formula & system & theory & remark & result \\
\hline
Si (Fd-3m) doped with 0.781 at.% substitutional B (3.9×10²⁰ cm⁻³) & periodic array of neutral dopants, at the undoped r2SCAN lattice, no spin-orbit coupling & LAK on r²SCAN geometries & not checked against measurements & host-core-aligned shift of the valence band maximum (VBM) with doping 0.048 eV; valence-band-edge spectral weight after doping 99 %; B contribution to the valence band maximum 1.4 %; conduction-band shift ΔEc relative to the undoped crystal, aligned at the host cores 0.037 eV; fraction of spectral weight preserved at the conduction band edge 100 %; B share of the CB edge 0.3 % \\
InGaZnO4 (R3m) with Si on 6.25% of the In sites (7.7×10²⁰ cm⁻³) & crystal with Ga and Zn in separate layers, periodic array of neutral dopants, at the undoped r2SCAN lattice, no spin-orbit coupling & TASK on r²SCAN geometries & not checked against measurements & host-core-aligned shift of the valence band maximum (VBM) with doping 0.009 eV; valence-band-edge spectral weight after doping 97 %; Si contribution to the valence band maximum 0.0 %; conduction-band shift ΔEc relative to the undoped crystal, aligned at the host cores -0.098 eV; fraction of spectral weight preserved at the conduction band edge 99 %; Si share of the CB edge 0.9 % \\
4H-SiC:Bi (P63mc, [Bi] = 1.0×10²¹ cm⁻³, 2.08% of Si sites) & periodic array of neutral dopants, site beside 4 C (quasi-cubic), at the undoped r2SCAN lattice, site symmetry 3m, no spin-orbit coupling & HSE06 on r²SCAN geometries & not checked against measurements; another form is close in energy, and other methods may prefer it & host-core-aligned shift of the valence band maximum (VBM) with doping -0.023 eV; valence-band-edge spectral weight after doping 96 %; Bi contribution to the valence band maximum 0.9 %; energy of the minority-spin valence band edge relative to the majority-spin edge 0.013 eV; conduction-band shift ΔEc relative to the undoped crystal, aligned at the host cores -0.107 eV; fraction of spectral weight preserved at the conduction band edge 94 % \\
cubic SiC (3C, F-43m) doped with 4.5×10²⁰ cm⁻³ Sb (0.926% of the C sites) & periodic array of neutral dopants, at the undoped r2SCAN lattice, no spin-orbit coupling & r²SCAN & not checked against measurements & host-core-aligned shift of the valence band maximum (VBM) with doping 0.148 eV; valence-band-edge spectral weight after doping 55 %; Sb contribution to the valence band maximum 17 %; conduction-band shift ΔEc relative to the undoped crystal, aligned at the host cores -0.046 eV; fraction of spectral weight preserved at the conduction band edge 98 %; Sb share of the CB edge 1.7 % \\